Calculated properties

Within HSE06, the (Bi_Si + C_Si) complex in silicon (Si) (spin magnetic moments of 1 and 0 μB in charge states 0 and -1, respectively) (remark: such values missed their lab check) is found to have a PL FWHM (0 K, hole capture, initial charge -1) of 0.16 eV.
A Pt_i center in sapphire (aluminium oxide) (spin magnetic moments of 0 and 1 μB in charge states +2 and +1, respectively) was studied in HISS (remark: such values missed their lab check), where its full width at half maximum of the emission band at 0 K for electron capture at charge +2 equals 0.59 eV and its PL FWHM (0 K, hole capture, initial charge +1) equals 0.62 eV.
A C_O center in ferroelectric orthorhombic hafnium dioxide (O site with 3 Hf ligands, mean bond length 2.10 Å, net spin moment 1 μB when the charge is +1 and 0 μB when it is 0, metastable geometry at charge +1) was studied in HSE06 (remark: such values missed their lab check), where its full width at half maximum of the emission band at 0 K for electron capture at charge +1 equals 0.49 eV and its PL FWHM (0 K, hole capture, initial charge 0) equals 0.51 eV.